- Rh3Pt (P63/mmc): HSE06 calculated bandgap 0.00 eV
- La2Sc2BiSb (I4mm): HSEsol calculated bandgap 0.00 eV
- (1 0 0)-oriented O4SbTl surface (Cmmm), film 13.7 angstroms in thickness: TM calculated bandgap 0.00 eV
- (0 1 0)-oriented Al5Ru6W surface (Cmmm), film 6.3 angstroms in thickness: HSE06 calculated bandgap 0.00 eV